formula  symmetry  theory  result
tetragonal Co3CuAg4  P4/mmm  SevenNet-0 (machine-learned potential)  elastic stiffness coefficient c44 33.32 GPa; ν_VRH 0.367; polycrystalline P-wave velocity 3.992 km s⁻¹; isotropic aggregate V_S 1.829 km s⁻¹; Debye temperature Θ_D from the average sound velocity 250.8 K
tetragonal CoNi2Pb  P4/mmm  SevenNet-l3i5 (machine-learned potential)  elastic stiffness coefficient c44 57.94 GPa; ν_VRH 0.330; polycrystalline P-wave velocity 4.211 km s⁻¹; isotropic aggregate V_S 2.119 km s⁻¹; Debye temperature Θ_D from the average sound velocity 295.7 K
rhombohedral OsBi6O12  R-3  CHGNet 0.3.0 (machine-learned potential)  elastic stiffness coefficient c44 26.46 GPa; ν_VRH 0.339; polycrystalline P-wave velocity 3.520 km s⁻¹; isotropic aggregate V_S 1.738 km s⁻¹; Debye temperature Θ_D from the average sound velocity 230.9 K
rhombohedral Pt2Ag3  R-3m  SevenNet-l3i5 (machine-learned potential)  elastic stiffness coefficient c44 21.31 GPa; ν_VRH 0.375; polycrystalline P-wave velocity 3.720 km s⁻¹; isotropic aggregate V_S 1.662 km s⁻¹; Debye temperature Θ_D from the average sound velocity 217.8 K
tetragonal Ta2Ge  I4/mmm  PET-OMat-S (machine-learned potential)  elastic stiffness coefficient c44 85.83 GPa; ν_VRH 0.292; polycrystalline P-wave velocity 4.649 km s⁻¹; isotropic aggregate V_S 2.520 km s⁻¹; Debye temperature Θ_D from the average sound velocity 323.6 K
Ca2BiI  P4/mmm  PET-OMat-S (machine-learned potential)  elastic stiffness coefficient c44 12.60 GPa; ν_VRH 0.255; polycrystalline P-wave velocity 3.169 km s⁻¹; isotropic aggregate V_S 1.817 km s⁻¹; Debye temperature Θ_D from the average sound velocity 184.0 K
trigonal Ga2Al4As5P  P3m1  GFN1-xTB (tight binding)  elastic stiffness coefficient c44 24.34 GPa; ν_VRH 0.297; empirical Vickers hardness estimate 4.588 GPa; polycrystalline P-wave velocity 5.087 km s⁻¹; isotropic aggregate V_S 2.735 km s⁻¹; Debye temperature Θ_D from the average sound velocity 323.2 K
tetragonal Cs2GeI4  I4/mmm  PET-OMAD-S (machine-learned potential)  elastic stiffness coefficient c44 2.30 GPa; ν_VRH 0.311